europium bismuth vanadium oxide Eu₃BiV₄O₁₆ [C222] | DFT-HSE06 | computed electronic band gap 2.99 eV
francium potassium vanadium oxide FrK₂VO₄ [I-42m] | r²SCAN+U | EFG tensor eigenvalue V_zz for Fr -16.5 ×10²¹ V/m² | asymmetry parameter of the electric field gradient at Fr 0.00 | EFG tensor eigenvalue V_zz for K 4.06 ×10²¹ V/m² | asymmetry parameter of the electric field gradient at K 0.00 | absolute value of eQV_zz/h at the potassium nucleus 5.92 MHz | highest K NQR frequency 2.96 MHz
anti-Ruddlesden-Popper Ba₄Sb₂O [I4/mmm] | r²SCAN+rVV10 | m_h (∥ ab) 0.26 m0 | c-axis hole mass m_h,c 4.5 m0
Cs2ZrAs2O6 [P-3m1] | r²SCAN shifted to the HSE06 gap | long-wavelength limit of the optical refractive index n_∞ 1.87 | electronic part of the relative permittivity (ε_el) 3.50 | n(589 nm) 1.91 | Δn (long-wavelength limit) 0.093 | optical birefringence at 589 nm 0.106 | Abbe number V_d 32
ScIrPtZn intermetallic [F-43m] | DFT-r2SCAN | absorption cross section per unit volume of a small sphere in water from 400 to 700 nm 21 μm²/μm³ | absorption cross section per unit volume of a small sphere in water from 700 to 1350 nm 3.8 μm²/μm³
rubidium yttrium scandium sulfide Rb₄Y₃ScS₈ [R-3m] | r²SCAN+rVV10 | splitting of the top two valence bands 0.00 eV
Cu₂CdSnTe₃Se [Cm] | r²SCAN+rVV10 | mean energy of the filled selenium 4p states measured from the valence band edge -3.74 eV
Ho₂CoIn₈ intermetallic [P4/mmm] | DFT-r2SCAN | formation energy -0.38 eV per atom
Sr2Zn5Si3 [P4mm] | DFT-r2SCAN | unscreened Drude plasma energy 4.08 eV | lowest principal unscreened plasma frequency 2.12 eV | ħω of the lowest plasmon 13.39 eV | solar absorptance α_s (opaque) 48 % | daylight transmittance of a 10 nm film 23 % | energy width ΔE of the hyperbolic window 0.51 eV
GaSnBrCl₂ [P2₁/m] | DFT-HSE06 | computed E_g^dir 3.58 eV | computed band gap with SOC 3.44 eV | computed spin-orbit-corrected direct band-gap energy 3.52 eV
HfPd3Zn2 [P-3m1] | DFT-r2SCAN | EFG tensor eigenvalue V_zz for Hf -2.01 ×10²¹ V/m² | asymmetry parameter of the electric field gradient at Hf 0.00 | absolute value of eQV_zz/h at the hafnium nucleus 164 MHz | highest Hf NQR frequency 35.1 MHz
NaMn(SCN)₃·3H₂O [P-3] | r²SCAN+rVV10 | mean Bader basin volume V_Bader of S 27.1 Å³
C10H12CdN10O4S2 [P21/c] | DFT-HSE06 | computed electronic band gap 5.02 eV
NbNi₈Pt₃ intermetallic [P3m1] | r²SCAN + SOC | MAE density 1.41 MJ/m³ | magnetic anisotropy energy (MAE) 0.16 meV per magnetic atom | magnetic anisotropy field H_K 9.5 T | κ (magnetic hardness) 3.58 | upper bound on (BH)_max 27 kJ/m³ | spin magnetisation 0.37 T
SrCa(OH)2Cl2 [P3m1] | DFT-r2SCAN | m_h (∥ ab) 6.9 m0 | c-axis hole mass m_h,c 5.3 m0
Th₂Ga intermetallic [I4/mcm] | DFT-r2SCAN | plasma frequency ω_p 3.98 eV | v_F,rms 4.48 ×10⁵ m/s | product of electrical resistivity ρ and carrier mean free path λ 14.8 ×10⁻¹⁶ Ω m² | ħω_p,min 3.75 eV | largest principal plasma frequency 4.41 eV | ρ_0λ along the best axis 12.3 ×10⁻¹⁶ Ω m²
Nb₁₂RhPt₃ intermetallic [Pmmm] | DFT-r2SCAN | average Nb Bader charge 0.68 e | average Rh Bader charge -1.78 e | average Pt Bader charge -2.13 e
Y5Cu4Ag [P4/mmm] | DFT-r2SCAN | worst-axis resistivity scaling figure of merit ρ_0 × λ 15.8 ×10⁻¹⁶ Ω m²
Sr₆Al₇O₁₆F [I-42d] | DFT-r2SCAN | formation energy -3.34 eV per atom
Ni₄Pt₅Zn intermetallic [P4/mmm] | DFT-r2SCAN | atomic volume 13.3 Å3/atom
lanthanum indium fluoride LaInF₆ [Fm-3m] | DFT-r2SCAN | average La Bader charge 2.41 e | average In Bader charge 2.24 e | average F Bader charge -0.78 e
Y2Hf2O5S2 [I4/mmm] | DFT-r2SCAN | per-atom electron population of the occupied Y(4d) states 1.5 | mean energy of the filled yttrium 4d states measured from the valence band edge -3.42 eV | per-atom electron population of the occupied Hf(5d) states 1.8 | mean energy of the filled hafnium 5d states measured from the valence band edge -4.70 eV | per-atom electron population of the occupied O(2p) states 4.9 | mean energy of the filled oxygen 2p states measured from the valence band edge -3.86 eV
InGeWO₆ [P4₂nm] | r²SCAN+U | formation energy -1.99 eV per atom
PdF3 [R-3c] | DFT-r2SCAN | EFG tensor eigenvalue V_zz for F 21.3 ×10²¹ V/m² | asymmetry parameter of the electric field gradient at F 0.42